Relaxed structures from a DFT study of S on C's site at the 30° Shockley partial in C (Fd-3m)

They can include metastable forms and reference structures, such as a clean host or a free molecule. Learned potentials proposed many of the starting structures, and made any amorphous part.

The defect in the perfect supercell (C575S), relaxed in r2SCAN:
576
Lattice="13.0796 -12.3316 0 13.0796 12.3316 0 0 0 10.0687" pbc="T T T"
C 14.53 -10.278 -0.001
C 14.532 -8.736 0.001
C 15.986 -8.223 0.005
C 11.627 -6.678 -0.001
C 15.986 -6.681 0.007
C 13.081 -6.165 0.001
C 17.438 -6.167 0.013
C 8.72 -4.623 -0.001
C 13.08 -4.625 0.002
C 17.422 -4.621 0.019
C 5.812 -4.109 -0.001
C 10.173 -4.111 0
C 14.532 -4.11 0.003
C 18.868 -4.104 0.027
C 5.811 -2.569 0
C 10.173 -2.572 0.002
C 14.531 -2.569 0.001
C 7.265 -2.057 0.002
C 11.627 -2.059 0.002
C 2.903 -0.516 -0.001
C 7.266 -0.518 0.004
C 11.627 -0.52 0.003
C 4.357 -0.003 0.002
C 8.72 -0.007 0.005
C 13.08 -0.004 0.002
C 4.358 1.537 0.004
C 8.722 1.53 0.009
C 13.082 1.536 0.003
C 5.811 2.046 0.007
C 10.179 2.038 0.009
C 14.533 2.054 0
C 5.812 3.583 0.011
C 10.184 3.57 0.017
C 14.535 3.595 0.002
C 7.266 4.085 0.018
C 11.634 4.093 0.011
C 7.276 5.612 0.034
C 11.637 5.632 0.014
C 15.987 5.654 -0.001
C 13.085 6.157 0.006
C 13.084 7.7 0.004
C 10.195 8.157 0.035
C 14.533 8.219 0
C 8.764 6.03 0.08
C 8.814 7.464 0.165
C 21.078 -2.594 1.205
C 22.514 -2.069 1.233
C 18.162 -2.047 1.25
C 18.161 -0.504 1.25
C 22.517 -0.516 1.238
C 19.611 0.02 1.244
C 23.972 -0.003 1.246
C 23.975 1.542 1.25
C 19.614 1.556 1.249
C 21.07 2.065 1.248
C 12.35 -10.277 1.254
C 12.352 -8.735 1.256
C 16.712 -8.739 1.264
C 9.446 -8.216 1.253
C 13.806 -8.222 1.259
C 9.446 -6.677 1.256
C 13.806 -6.68 1.261
C 18.166 -6.689 1.271
C 6.539 -6.161 1.255
C 10.9 -6.165 1.258
C 15.259 -6.167 1.264
C 6.539 -4.622 1.257
C 10.9 -4.625 1.259
C 15.255 -4.624 1.265
C 19.623 -4.646 1.275
C 21.092 -4.173 1.296
C 7.993 -4.11 1.258
C 12.353 -4.112 1.26
C 16.703 -4.109 1.268
C 3.63 -2.569 1.258
C 7.992 -2.571 1.26
C 12.353 -2.572 1.26
C 16.709 -2.565 1.257
C 5.084 -2.056 1.259
C 9.446 -2.059 1.261
C 13.806 -2.057 1.26
C 0.721 -0.517 1.254
C 5.084 -0.517 1.261
C 9.447 -0.52 1.264
C 13.806 -0.516 1.259
C 2.176 -0.002 1.257
C 6.538 -0.006 1.263
C 10.902 -0.009 1.264
C 15.258 0.001 1.257
C 2.177 1.539 1.259
C 6.539 1.532 1.266
C 10.904 1.527 1.268
C 15.259 1.542 1.257
C 7.994 2.039 1.271
C 12.357 2.045 1.265
C 3.631 2.051 1.262
C 16.71 2.061 1.254
C 7.998 3.571 1.28
C 12.359 3.584 1.268
C 16.712 3.601 1.256
C 21.071 3.604 1.252
C 5.086 4.102 1.268
C 9.466 4.054 1.298
C 13.81 4.105 1.263
C 18.164 4.118 1.253
C 9.476 5.559 1.314
C 13.811 5.647 1.263
C 18.165 5.658 1.255
C 6.543 6.145 1.278
C 10.917 6.128 1.284
C 15.261 6.165 1.259
C 10.924 7.678 1.281
C 15.261 7.707 1.259
C 12.362 8.209 1.267
C 16.712 8.222 1.258
C 12.343 9.754 1.251
C 13.799 10.273 1.253
C 13.077 -10.791 2.513
C 14.531 -10.278 2.516
C 10.172 -8.732 2.511
C 14.532 -8.736 2.518
C 11.626 -8.22 2.514
C 15.986 -8.223 2.522
C 7.266 -6.674 2.513
C 11.627 -6.679 2.516
C 15.986 -6.682 2.523
C 8.72 -6.163 2.514
C 13.08 -6.166 2.518
C 17.44 -6.169 2.526
C 8.72 -4.623 2.516
C 13.079 -4.625 2.52
C 17.439 -4.627 2.524
C 5.812 -4.108 2.516
C 10.173 -4.111 2.518
C 14.531 -4.111 2.521
C 18.895 -4.117 2.523
C 5.811 -2.569 2.518
C 10.173 -2.572 2.519
C 14.532 -2.57 2.518
C 18.893 -2.571 2.504
C 23.247 -2.579 2.503
C 2.903 -2.056 2.515
C 7.265 -2.058 2.519
C 11.627 -2.06 2.52
C 15.984 -2.053 2.515
C 20.345 -2.065 2.485
C 2.903 -0.515 2.516
C 7.265 -0.519 2.522
C 11.627 -0.521 2.522
C 15.984 -0.511 2.514
C 20.343 -0.512 2.493
C 24.7 -0.516 2.506
C 4.357 -0.002 2.519
C 8.72 -0.009 2.524
C 13.08 -0.005 2.519
C 17.436 0.006 2.509
C 21.795 0.001 2.498
C 4.358 1.538 2.521
C 8.722 1.528 2.529
C 13.082 1.535 2.521
C 17.437 1.548 2.51
C 21.797 1.546 2.503
C 5.812 2.049 2.525
C 10.181 2.032 2.535
C 14.533 2.054 2.518
C 18.889 2.067 2.507
C 23.25 2.057 2.508
C 5.814 3.588 2.528
C 10.185 3.559 2.544
C 14.535 3.595 2.519
C 18.89 3.607 2.51
C 7.269 4.095 2.534
C 11.636 4.091 2.533
C 15.986 4.113 2.515
C 20.345 4.118 2.51
C 7.272 5.633 2.539
C 11.639 5.632 2.534
C 15.987 5.654 2.516
C 8.732 6.129 2.549
C 13.087 6.157 2.525
C 17.439 6.171 2.514
C 13.087 7.702 2.522
C 17.439 7.71 2.515
C 10.179 8.205 2.526
C 14.536 8.219 2.518
C 14.529 9.761 2.514
C 11.62 10.271 2.507
C 13.075 12.33 2.511
C 8.728 7.679 2.55
C 12.351 -10.275 3.771
C 12.353 -8.734 3.773
C 16.713 -8.737 3.781
C 9.446 -8.217 3.769
C 13.806 -8.221 3.776
C 9.446 -6.677 3.772
C 13.807 -6.68 3.778
C 18.168 -6.683 3.787
C 6.539 -6.16 3.772
C 10.9 -6.165 3.774
C 15.261 -6.166 3.78
C 6.539 -4.621 3.774
C 10.9 -4.625 3.776
C 15.26 -4.625 3.779
C 19.623 -4.628 3.786
C 7.993 -4.11 3.775
C 12.353 -4.112 3.777
C 16.714 -4.11 3.779
C 21.077 -4.117 3.787
C 3.631 -2.568 3.775
C 7.992 -2.571 3.777
C 12.353 -2.572 3.777
C 16.712 -2.567 3.772
C 21.072 -2.569 3.753
C 5.085 -2.055 3.776
C 9.446 -2.059 3.779
C 13.805 -2.057 3.776
C 18.165 -2.052 3.765
C 22.524 -2.056 3.758
C 0.724 -0.514 3.771
C 5.085 -0.515 3.778
C 9.447 -0.521 3.782
C 13.806 -0.516 3.776
C 18.163 -0.508 3.763
C 22.523 -0.511 3.758
C 2.177 0 3.774
C 6.539 -0.004 3.78
C 10.902 -0.01 3.783
C 15.257 0.001 3.772
C 19.616 0.008 3.753
C 23.976 0.001 3.764
C 2.179 1.541 3.776
C 6.54 1.536 3.784
C 10.904 1.525 3.788
C 15.258 1.543 3.773
C 23.977 1.544 3.767
C 19.616 1.553 3.759
C 7.995 2.046 3.787
C 12.357 2.045 3.783
C 3.632 2.054 3.779
C 16.71 2.062 3.769
C 21.07 2.064 3.761
C 7.997 3.585 3.792
C 12.36 3.585 3.786
C 16.712 3.603 3.771
C 21.071 3.604 3.766
C 5.088 4.107 3.785
C 9.454 4.091 3.797
C 13.81 4.106 3.78
C 18.163 4.122 3.768
C 9.454 5.633 3.8
C 13.812 5.648 3.78
C 18.165 5.659 3.771
C 6.543 6.16 3.791
C 10.907 6.154 3.789
C 15.262 6.166 3.777
C 10.906 7.7 3.782
C 15.263 7.708 3.776
C 12.358 8.217 3.777
C 16.713 8.223 3.775
C 12.351 9.761 3.77
C 13.804 10.276 3.772
C 13.078 -12.33 5.029
C 13.079 -10.788 5.03
C 14.532 -10.276 5.034
C 10.173 -8.73 5.027
C 14.534 -8.734 5.035
C 11.627 -8.218 5.031
C 15.988 -8.221 5.039
C 7.266 -6.673 5.029
C 11.627 -6.678 5.033
C 15.989 -6.679 5.04
C 8.72 -6.162 5.031
C 13.081 -6.165 5.035
C 17.443 -6.165 5.043
C 8.72 -4.623 5.033
C 13.08 -4.625 5.036
C 17.442 -4.622 5.041
C 5.812 -4.108 5.033
C 10.173 -4.111 5.035
C 14.533 -4.111 5.036
C 18.896 -4.105 5.042
C 5.812 -2.568 5.035
C 10.173 -2.572 5.037
C 14.531 -2.569 5.033
C 18.89 -2.56 5.024
C 23.253 -2.564 5.022
C 2.905 -2.054 5.033
C 7.265 -2.057 5.036
C 11.627 -2.06 5.037
C 15.982 -2.052 5.029
C 20.343 -2.041 5.005
C 2.905 -0.513 5.034
C 7.266 -0.517 5.039
C 11.628 -0.522 5.039
C 15.982 -0.51 5.028
C 20.34 -0.493 5.008
C 24.704 -0.51 5.025
C 4.359 -0.001 5.036
C 8.72 -0.006 5.041
C 13.08 -0.005 5.037
C 17.432 0.01 5.021
C 21.795 0.013 5.013
C 4.359 1.541 5.038
C 8.721 1.534 5.044
C 13.082 1.535 5.038
C 17.435 1.553 5.023
C 21.796 1.553 5.018
C 10.177 2.044 5.045
C 5.814 2.053 5.042
C 14.533 2.054 5.034
C 18.886 2.078 5.015
C 23.251 2.062 5.024
C 5.815 3.595 5.045
C 10.179 3.584 5.049
C 14.535 3.595 5.036
C 18.888 3.612 5.021
C 7.27 4.106 5.049
C 11.632 4.101 5.044
C 15.986 4.114 5.032
C 20.344 4.121 5.024
C 11.634 5.644 5.044
C 15.987 5.655 5.033
C 13.085 6.162 5.038
C 17.439 6.171 5.032
C 8.726 7.711 5.043
C 13.088 7.706 5.034
C 17.439 7.71 5.033
C 10.181 8.222 5.037
C 14.537 8.221 5.033
C 14.532 9.763 5.032
C 11.626 10.279 5.026
C 7.271 5.65 5.051
C 8.726 6.161 5.054
C 12.353 -10.272 6.288
C 12.354 -8.732 6.29
C 16.715 -8.734 6.298
C 9.446 -8.213 6.286
C 13.808 -8.22 6.293
C 9.447 -6.675 6.289
C 13.808 -6.679 6.295
C 18.171 -6.677 6.305
C 6.539 -6.16 6.289
C 10.901 -6.164 6.291
C 15.262 -6.165 6.297
C 6.539 -4.621 6.291
C 10.9 -4.624 6.293
C 15.26 -4.623 6.295
C 19.628 -4.616 6.31
C 7.993 -4.109 6.292
C 12.354 -4.112 6.294
C 16.712 -4.105 6.295
C 21.079 -4.091 6.296
C 3.631 -2.568 6.292
C 7.992 -2.57 6.294
C 12.353 -2.572 6.294
C 16.706 -2.561 6.285
C 21.065 -2.531 6.261
C 5.085 -2.055 6.294
C 9.446 -2.058 6.295
C 13.806 -2.057 6.293
C 18.152 -2.038 6.276
C 22.523 -2.037 6.271
C 0.725 -0.512 6.289
C 5.085 -0.514 6.295
C 9.447 -0.519 6.298
C 13.806 -0.516 6.293
C 18.155 -0.492 6.274
C 22.522 -0.494 6.272
C 2.179 0.001 6.292
C 6.539 -0.002 6.297
C 10.901 -0.008 6.298
C 15.257 0.002 6.289
C 23.977 0.009 6.28
C 19.6 0.055 6.252
C 2.18 1.542 6.293
C 6.54 1.539 6.3
C 10.903 1.531 6.3
C 15.259 1.543 6.29
C 23.979 1.55 6.283
C 19.607 1.577 6.264
C 12.356 2.048 6.297
C 3.634 2.055 6.296
C 7.995 2.05 6.303
C 16.709 2.063 6.286
C 21.068 2.076 6.274
C 7.997 3.593 6.307
C 12.357 3.589 6.299
C 16.712 3.603 6.288
C 21.071 3.61 6.281
C 5.09 4.111 6.303
C 9.453 4.101 6.307
C 13.809 4.108 6.295
C 18.163 4.121 6.285
C 9.458 5.643 6.309
C 13.81 5.649 6.296
C 18.165 5.659 6.289
C 6.547 6.17 6.31
C 10.911 6.161 6.302
C 15.261 6.167 6.293
C 10.925 7.708 6.289
C 15.261 7.708 6.293
C 12.365 8.221 6.289
C 16.713 8.223 6.292
C 12.353 9.765 6.287
C 13.805 10.278 6.289
C 13.078 -12.328 7.546
C 13.079 -10.787 7.548
C 10.174 -8.726 7.545
C 11.627 -8.216 7.548
C 7.266 -6.673 7.547
C 8.72 -6.162 7.548
C 18.874 -2.529 7.529
C 23.247 -2.55 7.531
C 15.981 -2.05 7.547
C 20.297 -1.929 7.461
C 15.982 -0.508 7.546
C 24.704 -0.506 7.542
C 20.312 -0.428 7.487
C 17.432 0.015 7.539
C 21.789 0.039 7.52
C 17.434 1.554 7.542
C 21.796 1.566 7.532
C 18.885 2.077 7.536
C 23.252 2.069 7.54
C 18.889 3.611 7.542
C 15.986 4.114 7.549
C 20.344 4.121 7.543
C 17.439 6.17 7.549
C 8.796 7.702 7.507
C 10.209 8.226 7.544
C 14.53 9.762 7.55
C 11.623 10.283 7.542
C 14.533 -10.275 7.551
C 14.534 -8.733 7.553
C 15.988 -8.22 7.556
C 11.628 -6.677 7.55
C 15.989 -6.678 7.558
C 13.081 -6.165 7.553
C 17.445 -6.162 7.561
C 8.72 -4.623 7.551
C 13.081 -4.624 7.553
C 17.436 -4.615 7.557
C 5.812 -4.109 7.551
C 10.174 -4.111 7.552
C 14.533 -4.11 7.553
C 18.889 -4.089 7.557
C 5.812 -2.569 7.552
C 10.173 -2.572 7.553
C 14.531 -2.568 7.551
C 2.904 -2.055 7.551
C 7.265 -2.057 7.553
C 11.627 -2.059 7.553
C 2.904 -0.514 7.551
C 7.266 -0.517 7.555
C 11.627 -0.52 7.555
C 4.358 -0.001 7.553
C 8.72 -0.006 7.556
C 13.08 -0.004 7.553
C 4.36 1.541 7.555
C 8.721 1.534 7.559
C 13.081 1.537 7.554
C 10.177 2.043 7.558
C 5.814 2.053 7.558
C 14.533 2.055 7.551
C 5.816 3.597 7.562
C 10.18 3.58 7.562
C 14.535 3.596 7.552
C 7.272 4.109 7.567
C 11.632 4.1 7.558
C 11.635 5.641 7.559
C 7.275 5.66 7.572
C 15.987 5.654 7.551
C 8.736 6.156 7.575
C 13.084 6.161 7.555
C 13.084 7.704 7.553
C 17.439 7.71 7.55
C 14.534 8.22 7.552
C 20.99 -2.311 8.662
C 12.353 -10.271 8.805
C 12.354 -8.731 8.807
C 16.713 -8.737 8.816
C 9.446 -8.214 8.804
C 13.807 -8.219 8.81
C 9.447 -6.675 8.807
C 13.808 -6.679 8.812
C 18.168 -6.684 8.826
C 6.539 -6.161 8.807
C 10.901 -6.164 8.809
C 15.261 -6.165 8.815
C 6.539 -4.622 8.809
C 10.9 -4.624 8.81
C 15.259 -4.622 8.813
C 7.993 -4.11 8.81
C 12.354 -4.111 8.811
C 16.709 -4.104 8.816
C 3.631 -2.569 8.809
C 7.992 -2.57 8.811
C 12.353 -2.571 8.812
C 16.707 -2.56 8.806
C 5.085 -2.056 8.81
C 9.446 -2.058 8.812
C 13.806 -2.056 8.81
C 18.154 -2.035 8.797
C 22.504 -1.995 8.764
C 0.722 -0.515 8.806
C 5.085 -0.516 8.812
C 9.447 -0.52 8.814
C 13.806 -0.515 8.81
C 18.157 -0.493 8.796
C 22.525 -0.474 8.784
C 2.176 -0.001 8.809
C 6.539 -0.004 8.814
C 10.901 -0.008 8.814
C 15.257 0.002 8.807
C 19.603 0.04 8.783
C 23.977 0.017 8.796
C 2.178 1.541 8.81
C 6.54 1.536 8.817
C 10.903 1.53 8.816
C 15.259 1.543 8.808
C 19.61 1.567 8.794
C 23.98 1.553 8.801
C 7.995 2.045 8.819
C 12.356 2.047 8.814
C 3.632 2.053 8.813
C 16.71 2.062 8.805
C 21.069 2.071 8.797
C 7.997 3.583 8.823
C 12.358 3.587 8.816
C 16.712 3.602 8.807
C 21.071 3.607 8.802
C 5.088 4.106 8.821
C 9.458 4.083 8.822
C 13.809 4.106 8.813
C 18.164 4.12 8.805
C 9.467 5.611 8.838
C 13.81 5.648 8.813
C 18.165 5.658 8.807
C 10.912 6.143 8.823
C 6.547 6.158 8.837
C 15.261 6.166 8.81
C 10.91 7.684 8.821
C 15.26 7.707 8.81
C 12.356 8.213 8.813
C 16.712 8.222 8.809
C 12.344 9.758 8.804
C 13.8 10.274 8.807
C 19.54 -4.629 8.853
S 21.154 -3.995 8.955
C 23.208 -2.595 10.047
C 20.321 -1.994 10.024
C 13.076 -10.791 10.065
C 10.173 -8.729 10.063
C 11.627 -8.218 10.066
C 7.266 -6.674 10.065
C 8.72 -6.162 10.066
C 18.881 -2.548 10.053
C 2.903 -2.056 10.067
C 15.983 -2.051 10.067
C 15.983 -0.509 10.065
C 20.328 -0.473 10.051
C 24.694 -0.518 10.057
C 17.434 0.01 10.061
C 21.792 0.018 10.05
C 26.152 -0.004 10.063
C 17.436 1.551 10.062
C 21.796 1.555 10.057
C 18.887 2.07 10.059
C 23.251 2.063 10.06
C 18.89 3.607 10.063
C 15.986 4.113 10.067
C 20.345 4.119 10.062
C 17.439 6.17 10.066
C 17.439 7.71 10.067
C 14.528 9.761 10.066
C 11.606 10.263 10.054
